Simulation summary

Within PBE0-D3(BJ)/SMD//B3LYP-D4, the cleavage of the Zr–O bond by HF in water for the Zr(OH)3-OZr(OH)3 cluster model of ZrO2 (2 additional explicit H₂O, etchant at 1 mol L⁻¹, path starting with binding of the new group at the metal center) (remark: this method missed its lab check; includes the metal's uptake of water; the metal may hold too few waters; forms with a further bridge, which can be much lower, were left out) is found to have a ΔG(separated reactants → reactant complex) at 25 °C of -37.2 kJ/mol, an activation free energy from the separated reactants to the first transition state (Zr–F bond formation) at 25 °C of -16.2 kJ/mol, a Gibbs energy change at 25 °C from the separated reactants to the first intermediate (bond uncleaved, metal bearing a new group other than water) of -78.4 kJ/mol, a ΔG‡(TS2, H transfer) measured from the separated reactants at 25 °C of -29.3 kJ/mol, a G(INT2) − G(separated reactants) at 25 °C (bond intact, new non-aqua ligand on the metal) of -81.1 kJ/mol and a Gibbs free energy of TS3 (Zr-O bond cleavage) relative to the separated reactants at 25 °C of -37.5 kJ/mol.
Within PBE0-D3(BJ)/SMD//B3LYP-D4, the aqueous cleavage of the Si-O bond of Si(C(CH3)3)(OH)2-OSiH3 (a cluster model of a low-k film or a silane's monolayer) by HF with H3O⁺ (3 further explicit waters, etchant at 1 mol/L, its parts already together, associative path) (remark: this method missed its lab check) is found to have a ΔG(separated reactants → reactant complex) at 25 °C of 18.1 kJ/mol, a Gibbs free energy of the first transition state (Si-F bond formation and 3 H transfers) relative to the separated reactants at 25 °C of 79.0 kJ/mol, a Gibbs free energy of the first intermediate (adduct) relative to the separated reactants at 25 °C of 43.6 kJ/mol, a ΔG‡(TS2, H transfer) measured from the separated reactants at 25 °C of 72.8 kJ/mol, a Gibbs energy ΔG of the 2nd intermediate (addition complex) relative to the infinitely separated reactants at 25 °C of 66.6 kJ/mol and a relative free energy ΔG of the adduct INT3 at 25 °C with the separated reactants as reference of 59.3 kJ/mol.
Within ωB97M-V/SMD//B3LYP-D4, the aqueous-phase reaction of H3PO4, aided by H3O⁺, with the silicon nitride model compound Si(NH2)(OH)2-NHSiH3 to break the Si–N bond (3 additional explicit water molecules, 1 M preassociated etchant, associative pathway) (remark: this method missed its lab check) is found to have a ΔG(separated reactants → reactant complex) at 25 °C of -30.1 kJ/mol, an activation free energy from the separated reactants to the first transition state (Si–O bond formation) at 25 °C of -13.2 kJ/mol, a Gibbs free energy of the first intermediate (adduct) relative to the separated reactants at 25 °C of -37.1 kJ/mol, a ΔG‡(TS2, H transfer) measured from the separated reactants at 25 °C of -19.2 kJ/mol, a Gibbs energy ΔG of the 2nd intermediate (addition complex) relative to the infinitely separated reactants at 25 °C of -51.7 kJ/mol and a Gibbs free energy of TS3 (Si-N bond cleavage) relative to the separated reactants at 25 °C of -34.9 kJ/mol.
SiGe cluster model Ge(SiH3)(OH)2-H undergoing Ge-H oxidation by H2O2 in water (with 3 extra water molecules treated explicitly, 1 mol L⁻¹ etchant, oxidation via a multistep mechanism) was studied in LC-ωPBE-D3(BJ)/SMD//B3LYP-D4 (remark: this method missed its lab check), where its ΔG(separated reactants → reactant complex) at 25 °C equals 22.1 kJ/mol, its Gibbs free energy of the intermediate (adduct) relative to the separated reactants at 25 °C equals 91.3 kJ/mol, its relative Gibbs energy of TS2 at 25 °C (forming H–O, breaking Ge–H and O–O, separated reactants = 0) equals 170.2 kJ/mol and its G(product complex) − G(separated reactants) at 25 °C equals -362.6 kJ/mol.
Within ωB97M-V/SMD//B3LYP-D4, the cleavage of the Sc-O bond in Sc(OH)2(H2O)-OSi(OH)3 (a model cluster for Sc silicate) by aqueous HF (3 additional explicit H₂O, etchant at 1 mol L⁻¹, path starting with binding of the new group at the metal center) (remark: this method missed its lab check; includes the metal's uptake of water; the metal may hold too few waters; forms with a further bridge, which can be much lower, were left out) is found to have a ΔG(separated reactants → reactant complex) at 25 °C of -69.8 kJ/mol, an activation free energy from the separated reactants to the first transition state (Sc–F bond formation) at 25 °C of -38.9 kJ/mol, a free energy at 25 °C of the intermediate with the bond unbroken and a new non-aqua ligand on the metal centre, relative to the isolated reactants of -95.6 kJ/mol, a ΔG of TS2 vs. separated reactants (Sc–O cleavage, 25 °C) of -41.2 kJ/mol and a G(product complex) − G(separated reactants) at 25 °C of -79.5 kJ/mol.
the wet-etch step in which liquid water breaks the Si-H bond of the silicon model cluster Si(SiH3)3-H (2 additional explicit water molecules, pure water, direct pathway without an adduct) was studied in ωB97M-V/C-PCM//B3LYP-D4 (remark: this method missed its lab check), where its ΔG(separated reactants → reactant complex) at 25 °C equals 32.2 kJ/mol, its Gibbs free energy of activation for Si–O bond formation, Si–H bond cleavage and 3 H transfers at 25 °C relative to the separated reactants equals 164.1 kJ/mol and its G(product complex) − G(separated reactants) at 25 °C equals -19.8 kJ/mol.
the cleavage of the Ge–O bond by H2O2 (O–O bond retained) in water for the GeH(SiH3)2-OH cluster model of SiGe (with 3 extra water molecules treated explicitly, 1 mol L⁻¹ etchant, direct pathway involving no adduct) was studied in ωB97M-V/C-PCM//B3LYP-D4 (remark: this method missed its lab check), where its ΔG(separated reactants → reactant complex) at 25 °C equals 22.2 kJ/mol, its Gibbs free energy of the transition state (Ge–O formation, Ge–O cleavage and 4 H transfers) relative to the separated reactants at 25 °C equals 93.6 kJ/mol and its G(product complex) − G(separated reactants) at 25 °C equals 19.2 kJ/mol.
the reaction in water of the H2PO4⁻ anion with the silicon nitride model compound Si(NH2)(OH)2-N(SiH3)2 to break the Si–N bond (associative pathway, 3 additional explicit waters, etchant concentration 1 mol/L) was studied in PBE0-D3(BJ)/SMD//B3LYP-D4 (remark: this method missed its lab check), where its ΔG(separated reactants → reactant complex) at 25 °C equals -3.4 kJ/mol, its activation free energy from the separated reactants to the first transition state (Si–O bond formation) at 25 °C equals 20.2 kJ/mol, its Gibbs free energy of the first intermediate (adduct) relative to the separated reactants at 25 °C equals -15.9 kJ/mol, its ΔG‡(TS2, H transfer) measured from the separated reactants at 25 °C equals 11.0 kJ/mol, its Gibbs energy ΔG of the 2nd intermediate (addition complex) relative to the infinitely separated reactants at 25 °C equals 13.3 kJ/mol and its Gibbs free energy of TS3 (Si-N bond cleavage) relative to the separated reactants at 25 °C equals 20.6 kJ/mol.
the aqueous cleavage of the Si-C bond of SiF3-CH2SiH3 (a cluster model of SiC or SiCO) by two HF (3 further explicit waters, etchant at 1 mol/L, its parts already together, associative path) was studied in r2SCAN-D4/SMD//B3LYP-D4 (remark: this method missed its lab check), where its ΔG(separated reactants → reactant complex) at 25 °C equals 25.9 kJ/mol, its Gibbs free energy of the first transition state (Si-F bond formation and H transfer) relative to the separated reactants at 25 °C equals 37.0 kJ/mol, its Gibbs free energy of the intermediate (adduct) relative to the separated reactants at 25 °C equals 23.8 kJ/mol, its G(TS2) − G(separated reactants), Si–F forming, Si–C breaking, H transfer, 25 °C equals 123.5 kJ/mol and its G(product complex) − G(separated reactants) at 25 °C equals -89.3 kJ/mol.
the aqueous oxidation of the Si-Si bond of Si(OH)3-SiH2PH2 (a cluster model of phosphorus-doped silicon) by H2O2 (with 3 extra water molecules treated explicitly, 1 mol L⁻¹ etchant, oxidation via a multistep mechanism) was studied in PBE0-D3(BJ)/SMD//B3LYP-D4 (remark: this method missed its lab check), where its ΔG(separated reactants → reactant complex) at 25 °C equals 20.5 kJ/mol, its Gibbs free energy of the first transition state (Si-O bond formation and H transfer) relative to the separated reactants at 25 °C equals 73.5 kJ/mol, its Gibbs free energy of the first intermediate (adduct) relative to the separated reactants at 25 °C equals 67.6 kJ/mol, its Gibbs energy ΔG of the 2nd intermediate (addition complex) relative to the infinitely separated reactants at 25 °C equals 61.1 kJ/mol, its Gibbs energy of the third transition state relative to the separated reactants (Si-O forms, Si-Si breaks, O-O breaks and 2 H transfers, 25 °C) equals 91.6 kJ/mol and its G(product complex) − G(separated reactants) at 25 °C equals -514.3 kJ/mol.
Within PBE0-D3(BJ)/SMD//B3LYP-D4, the aqueous cleavage of the Si-O bond of Si(OH)2F-OH by HO2⁻ (keeping its O-O bond) (associative pathway, 3 additional explicit waters, etchant concentration 1 mol/L) (remark: this method missed its lab check) is found to have a ΔG(separated reactants → reactant complex) at 25 °C of -24.1 kJ/mol, an activation free energy from the separated reactants to the first transition state (Si–O bond formation) at 25 °C of 10.7 kJ/mol, a Gibbs free energy of the intermediate (adduct) relative to the separated reactants at 25 °C of -16.2 kJ/mol, a relative Gibbs energy of TS2 (Si-O cleavage and H transfer, 25 °C, separated reactants = 0) of 36.9 kJ/mol and a G(product complex) − G(separated reactants) at 25 °C of -6.0 kJ/mol.
Within ωB97M-V/C-PCM//B3LYP-D4, the aqueous cleavage of the Si-N bond of Si(NHSiH3)2F-NHSiH3 (a cluster model of silicon nitride) by acetic acid (3 further explicit waters, etchant at 1 mol/L, associative path) (remark: this method missed its lab check) is found to have a ΔG(separated reactants → reactant complex) at 25 °C of 40.5 kJ/mol, an activation free energy from the separated reactants to the first transition state (Si–O bond formation) at 25 °C of 61.9 kJ/mol, a Gibbs free energy of the intermediate (adduct) relative to the separated reactants at 25 °C of 33.0 kJ/mol, a ΔG of TS2 vs. separated reactants (Si–N cleavage, 25 °C) of 42.8 kJ/mol and a G(product complex) − G(separated reactants) at 25 °C of -3.7 kJ/mol.
Within ωB97M-V/C-PCM//B3LYP-D4, the cleavage of the Si–N bond of the silicon nitride cluster model Si(NH2)3-NH2 by H3PO4 in aqueous solution (associative pathway, 6 additional explicit waters, etchant concentration 1 mol/L) (remark: this method missed its lab check) is found to have a ΔG(separated reactants → reactant complex) at 25 °C of -5.9 kJ/mol, a Gibbs free energy of the first transition state (Si-O bond formation and H transfer) relative to the separated reactants at 25 °C of 26.4 kJ/mol, a Gibbs free energy of the intermediate (adduct) relative to the separated reactants at 25 °C of -66.1 kJ/mol, a ΔG of TS2 vs. separated reactants (Si–N cleavage, 25 °C) of -29.9 kJ/mol and a G(product complex) − G(separated reactants) at 25 °C of -89.9 kJ/mol.
Within ωB97M-V/SMD//B3LYP-D4, the cleavage of the Si-N bond of Si(NHSiH3)2(OH)-NHSiH3, a silicon nitride model cluster, by H₂O with acetic acid assistance in water (associative pathway, 3 additional explicit waters, etchant concentration 1 mol/L) (remark: this method missed its lab check) is found to have a ΔG(separated reactants → reactant complex) at 25 °C of 18.0 kJ/mol, a Gibbs free energy of the first transition state (Si-O bond formation and H transfer) relative to the separated reactants at 25 °C of 60.0 kJ/mol, a Gibbs free energy of the intermediate (adduct) relative to the separated reactants at 25 °C of 26.3 kJ/mol and a G(product complex) − G(separated reactants) at 25 °C of -8.1 kJ/mol.
Si-H bond scission in Si(SiH3)F2-H by F⁻ and NH4⁺ in aqueous solution (model of silicon) (3 additional explicit water molecules, 1 M preassociated etchant, associative pathway) was studied in r2SCAN-D4/SMD//B3LYP-D4 (remark: this method missed its lab check), where its ΔG(separated reactants → reactant complex) at 25 °C equals 26.4 kJ/mol, its Gibbs energy of the first transition state relative to the separated reactants (Si-F forms and Si-O forms, 25 °C) equals 51.6 kJ/mol, its Gibbs free energy of the intermediate (adduct) relative to the separated reactants at 25 °C equals 15.4 kJ/mol, its Gibbs energy ΔG of the second TS (silicon–hydrogen bond cleavage and 3 hydrogen transfers) relative to the separate reactants at 25 °C equals 45.2 kJ/mol and its G(product complex) − G(separated reactants) at 25 °C equals -110.1 kJ/mol.
Within ωB97M-V/SMD//B3LYP-D4, the water-induced splitting of the Si–N linkage of Si(NH2)2(OH)-NHSiH3 (a molecular model of silicon nitride) in aqueous media (neat H₂O, associative path, 4 added explicit H₂O) (remark: this method missed its lab check) is found to have a ΔG(separated reactants → reactant complex) at 25 °C of 17.1 kJ/mol, an activation free energy from the separated reactants to the first transition state (Si–O bond formation) at 25 °C of 56.7 kJ/mol, a Gibbs free energy of the first intermediate (adduct) relative to the separated reactants at 25 °C of 55.1 kJ/mol, a ΔG(TS2, 2 H transfers) vs. separated reactants at 25 °C of 58.3 kJ/mol, a Gibbs energy ΔG of the 2nd intermediate (addition complex) relative to the infinitely separated reactants at 25 °C of -5.4 kJ/mol and a ΔG(TS3, H transfer) vs. separated reactants at 25 °C of 38.4 kJ/mol.
Within ωB97M-V/C-PCM//B3LYP-D4, W-O bond breaking by acid hydrolysis (H3O⁺, aqueous) in the WO2(OH)-OWO2OH cluster model of WO3 (no further explicit waters, etchant at 1 mol/L, hydrolysis) (remark: this method missed its lab check; includes the metal's uptake of water; the metal may hold too few waters; with so few waters the separated reactants lie too high, so the etchant seems too reactive; forms with a further bridge, which can be much lower, were left out) is found to have a ΔG(separated reactants → reactant complex) at 25 °C of -7.8 kJ/mol and a G(product complex) − G(separated reactants) at 25 °C of 67.0 kJ/mol.
Within r2SCAN-D4/SMD//B3LYP-D4, the aqueous cleavage of the Zn-O bond of Zn(OH)(H2O)2-OGa(OH)2(H2O) (a cluster model of an oxide of In, Ga, Zn or Sn, such as IGZO or ITO) by H2O2 (keeping its O-O bond) (3 further explicit waters, etchant at 1 mol/L, a path on which the metal first binds the new group) (remark: this method missed its lab check; includes the metal's uptake of water; the metal may hold too few waters; forms with a further bridge, which can be much lower, were left out) is found to have a ΔG(separated reactants → reactant complex) at 25 °C of -18.9 kJ/mol and a G(product complex) − G(separated reactants) at 25 °C of -4.3 kJ/mol.
Within DLPNO-CCSD(T)/CBS//B3LYP-D4 plus ωB97M-V/SMD solvation, Si–H bond cleavage in SiH3-H via acid hydrolysis with H3O⁺ in water (with 3 extra water molecules treated explicitly, 1 mol L⁻¹ etchant, direct pathway involving no adduct) (remark: this method missed its lab check; probably too high, as the hydronium must stay beside the bond) is found to have a ΔG(separated reactants → reactant complex) at 25 °C of 30.4 kJ/mol, a Gibbs free energy of activation for Si–O bond formation, Si–H bond cleavage and 3 H transfers at 25 °C relative to the separated reactants of 137.9 kJ/mol and a G(product complex) − G(separated reactants) at 25 °C of -14.2 kJ/mol.
Within PBE0-D3(BJ)/SMD//B3LYP-D4, the cleavage of the Ga–As bond by HF in water for the Ga(OH)2(H2O)-AsH2 cluster model of GaAs (4 additional explicit H₂O, etchant at 1 mol L⁻¹, path starting with binding of the new group at the metal center) (remark: this method missed its lab check; includes the metal's uptake of water; the metal may hold too few waters) is found to have a ΔG(separated reactants → reactant complex) at 25 °C of -13.1 kJ/mol, an activation free energy from the separated reactants to the first transition state (Ga–F bond formation) at 25 °C of 22.2 kJ/mol, a Gibbs energy change at 25 °C from the separated reactants to the first intermediate (bond uncleaved, metal bearing a new group other than water) of -35.2 kJ/mol, a ΔG‡(TS2, H transfer) measured from the separated reactants at 25 °C of 35.4 kJ/mol, a G(INT2) − G(separated reactants) at 25 °C (bond intact, new non-aqua ligand on the metal) of 6.3 kJ/mol and a G(product complex) − G(separated reactants) at 25 °C of -9.9 kJ/mol.
Si-H bond scission in Si(SiH3)(OH)2-H by F⁻ and NH4⁺ in aqueous solution (model of silicon) (3 additional explicit water molecules, 1 M preassociated etchant, associative pathway) was studied in ωB97M-V/SMD//B3LYP-D4 (remark: this method missed its lab check), where its ΔG(separated reactants → reactant complex) at 25 °C equals 14.1 kJ/mol, its activation free energy from the separated reactants to the first transition state (Si–F bond formation) at 25 °C equals 31.2 kJ/mol, its Gibbs free energy of the intermediate (adduct) relative to the separated reactants at 25 °C equals 22.8 kJ/mol, its ΔG(separated reactants → TS2) for Si–H bond cleavage with transfer of H at 25 °C equals 64.1 kJ/mol and its G(product complex) − G(separated reactants) at 25 °C equals -64.8 kJ/mol.
Within ωB97M-V/SMD//B3LYP-D4, the Hf(OH)3-NHHf(OH)3 + OH⁻ reaction in water (Hf–N cleavage, cluster model of an oxidized Hf nitride surface) (hydrolysis in 1 M etchant with 3 extra explicit solvent waters) (remark: this method missed its lab check; includes the metal's uptake of water; the metal may hold too few waters; forms with a further bridge, which can be much lower, were left out) is found to have a ΔG(separated reactants → reactant complex) at 25 °C of -211.4 kJ/mol, a Gibbs energy of the activated complex for hafnium–nitrogen bond rupture minus that of the isolated reactants at 25 °C of -151.4 kJ/mol and a G(product complex) − G(separated reactants) at 25 °C of -234.8 kJ/mol.
Within ωB97M-V/SMD//B3LYP-D4, the aqueous cleavage of the Si-N bond of Si(OSi(OH)3)(OH)2-NHSiH3 (a cluster model of nitride with silica on it) by HF with HCl (3 additional explicit water molecules, 1 M preassociated etchant, associative pathway) (remark: this method missed its lab check) is found to have a ΔG(separated reactants → reactant complex) at 25 °C of -2.2 kJ/mol, a Gibbs free energy of the first transition state (Si-F bond formation and H transfer) relative to the separated reactants at 25 °C of 11.1 kJ/mol, a Gibbs free energy of the intermediate (adduct) relative to the separated reactants at 25 °C of -32.8 kJ/mol, a ΔG of TS2 vs. separated reactants (Si–N cleavage, 25 °C) of -11.9 kJ/mol and a G(product complex) − G(separated reactants) at 25 °C of -76.3 kJ/mol.
Si-N cleavage by F⁻(aq) + NH4⁺(aq) in SiH(OH)2-NHSiH3 (SiN cluster model) (3 additional explicit water molecules, 1 M preassociated etchant, associative pathway) was studied in r2SCAN-D4/SMD//B3LYP-D4 (remark: this method missed its lab check), where its ΔG(separated reactants → reactant complex) at 25 °C equals 9.3 kJ/mol, its activation free energy from the separated reactants to the first transition state (Si–F bond formation) at 25 °C equals 34.4 kJ/mol, its Gibbs free energy of the first intermediate (adduct) relative to the separated reactants at 25 °C equals 24.4 kJ/mol, its ΔG‡(TS2, H transfer) measured from the separated reactants at 25 °C equals 42.2 kJ/mol, its Gibbs energy ΔG of the 2nd intermediate (addition complex) relative to the infinitely separated reactants at 25 °C equals 11.4 kJ/mol and its Gibbs energy ΔG at 25 °C of transition state 3 (silicon–nitrogen bond cleavage accompanied by hydrogen transfer) referenced to infinitely separated reactants equals 7.6 kJ/mol.
the aqueous cleavage of the Zn-O bond of Zn(OH)(H2O)2-OGa(OH)2(H2O) (a cluster model of an oxide of In, Ga, Zn or Sn, such as IGZO or ITO) by HF with H3O⁺ (pathway with the new ligand coordinating to the metal first, 3 additional explicit waters, preformed etchant complex at 1 mol/L) was studied in LC-ωPBE-D3(BJ)/SMD//B3LYP-D4 (remark: this method missed its lab check; includes the metal's uptake of water; the metal may hold too few waters; forms with a further bridge, which can be much lower, were left out), where its ΔG(separated reactants → reactant complex) at 25 °C equals -76.4 kJ/mol, its activation free energy from the separated reactants to the first transition state (Zn–F bond formation) at 25 °C equals -44.6 kJ/mol and its free energy at 25 °C of the intermediate with the bond unbroken and a new non-aqua ligand on the metal centre, relative to the isolated reactants equals -68.0 kJ/mol.
the reaction in water of the HF2⁻ anion with the silicon nitride model compound Si(NH2)2(OH)-NHSiH3 to break the Si–N bond (associative pathway, 6 additional explicit waters, etchant concentration 1 mol/L) was studied in r2SCAN-D4/SMD//B3LYP-D4 (remark: this method missed its lab check), where its ΔG(separated reactants → reactant complex) at 25 °C equals -0.2 kJ/mol, its activation free energy from the separated reactants to the first transition state (Si–F bond formation) at 25 °C equals 16.4 kJ/mol, its Gibbs free energy of the first intermediate (adduct) relative to the separated reactants at 25 °C equals -37.6 kJ/mol, its ΔG(TS2, 3 H transfers) vs. separated reactants at 25 °C equals 13.9 kJ/mol, its Gibbs energy ΔG of the 2nd intermediate (addition complex) relative to the infinitely separated reactants at 25 °C equals 7.1 kJ/mol and its Gibbs free energy of TS3 (Si-N bond cleavage) relative to the separated reactants at 25 °C equals 12.5 kJ/mol.
the aqueous oxidation of the Si-H bond of SiH(GeH3)(OH)-H (a cluster model of SiGe) by HO2⁻ (3 further explicit waters, etchant at 1 mol/L, multistep oxidation) was studied in r2SCAN-D4/SMD//B3LYP-D4 (remark: this method missed its lab check), where its ΔG(separated reactants → reactant complex) at 25 °C equals -16.6 kJ/mol, its activation free energy from the separated reactants to the first transition state (Si–O bond formation) at 25 °C equals 20.5 kJ/mol, its Gibbs free energy of the intermediate (adduct) relative to the separated reactants at 25 °C equals -8.5 kJ/mol, its TS2 free energy relative to the sum of the isolated reactants (H-O forms as Si-H and O-O break with H transfer, T = 25 °C) equals 4.2 kJ/mol and its G(product complex) − G(separated reactants) at 25 °C equals -448.9 kJ/mol.
Within ωB97M-V/C-PCM//B3LYP-D4, the aqueous cleavage of the Si-N bond of Si(OH)3-NHSi(NH2)3 (a cluster model of silicon nitride) by acid hydrolysis with H3O⁺ (3 further explicit waters, etchant at 1 mol/L, associative path) (remark: this method missed its lab check) is found to have a ΔG(separated reactants → reactant complex) at 25 °C of -31.4 kJ/mol, an activation free energy from the separated reactants to the first transition state (Si–O bond formation) at 25 °C of 22.2 kJ/mol, a Gibbs free energy of the first intermediate (adduct) relative to the separated reactants at 25 °C of 5.6 kJ/mol, a ΔG‡(TS2, H transfer) measured from the separated reactants at 25 °C of 17.1 kJ/mol, a Gibbs energy ΔG of the 2nd intermediate (addition complex) relative to the infinitely separated reactants at 25 °C of -18.1 kJ/mol and a Gibbs free energy of TS3 (Si-N bond cleavage) relative to the separated reactants at 25 °C of -16.5 kJ/mol.
Within PBE0-D3(BJ)/SMD//B3LYP-D4, the aqueous cleavage of the Al-N bond of Al(NH2)2(NH3)-NHAl(NH2)2(NH3) (a cluster model of AlN) by H3PO4 (3 further explicit waters, etchant at 1 mol/L, a path on which the metal first binds the new group) (remark: this method missed its lab check; includes the metal's uptake of water; the metal may hold too few waters; forms with a further bridge, which can be much lower, were left out) is found to have a ΔG(separated reactants → reactant complex) at 25 °C of -334.2 kJ/mol, an activation free energy from the separated reactants to the first transition state (Al–O bond formation) at 25 °C of -316.2 kJ/mol, a free energy at 25 °C of the intermediate with the bond unbroken and a new non-aqua ligand on the metal centre, relative to the isolated reactants of -373.5 kJ/mol, a ΔG of TS2 vs. separated reactants (Al–N cleavage, 25 °C) of -322.8 kJ/mol and a G(product complex) − G(separated reactants) at 25 °C of -412.1 kJ/mol.
Within LC-ωPBE-D3(BJ)/SMD//B3LYP-D4, the aqueous cleavage of the Ge-Ge bond of GeH2(GeH3)-GeH3 (a cluster model of germanium) by OH⁻ (2 further explicit waters, etchant at 1 mol/L, direct path with no adduct) (remark: this method missed its lab check) is found to have a ΔG(separated reactants → reactant complex) at 25 °C of 27.5 kJ/mol, a Gibbs free energy of the intermediate (bond cleaved, new group on the central atom) relative to the separated reactants at 25 °C of 86.7 kJ/mol, a ΔG‡(TS2, H transfer) measured from the separated reactants at 25 °C of 104.0 kJ/mol and a G(product complex) − G(separated reactants) at 25 °C of 41.4 kJ/mol.
Within LC-ωPBE-D3(BJ)/SMD//B3LYP-D4, the TiF3-NHTi(OH)3 + H2O2 reaction (aq, Ti–N cleavage, O–O retained, cluster model of oxidized Ti nitride surface) (3 additional explicit H₂O, etchant at 1 mol L⁻¹, path starting with binding of the new group at the metal center) (remark: this method missed its lab check; includes the metal's uptake of water; the metal may hold too few waters; forms with a further bridge, which can be much lower, were left out) is found to have a ΔG(separated reactants → reactant complex) at 25 °C of -75.6 kJ/mol, an activation free energy from the separated reactants to the first transition state (Ti–O bond formation) at 25 °C of -49.4 kJ/mol, a Gibbs energy change at 25 °C from the separated reactants to the first intermediate (bond uncleaved, metal bearing a new group other than water) of -69.8 kJ/mol, a ΔG‡(TS2, H transfer) measured from the separated reactants at 25 °C of -65.8 kJ/mol, a G(INT2) − G(separated reactants) at 25 °C (bond intact, new non-aqua ligand on the metal) of -85.6 kJ/mol and a ΔG(TS3, H transfer) vs. separated reactants at 25 °C of -84.0 kJ/mol.
the wet-etch step in which liquid water breaks the Si-H bond of the silicon model cluster SiH(SiH3)(OH)-H (neat H₂O, associative path, 3 added explicit H₂O) was studied in ωB97M-V/C-PCM//B3LYP-D4 (remark: this method missed its lab check), where its ΔG(separated reactants → reactant complex) at 25 °C equals 17.1 kJ/mol, its Gibbs free energy of the intermediate (adduct) relative to the separated reactants at 25 °C equals 102.9 kJ/mol, its ΔG(separated reactants → TS2) for Si–H bond cleavage with transfer of H at 25 °C equals 107.9 kJ/mol and its G(product complex) − G(separated reactants) at 25 °C equals -72.4 kJ/mol.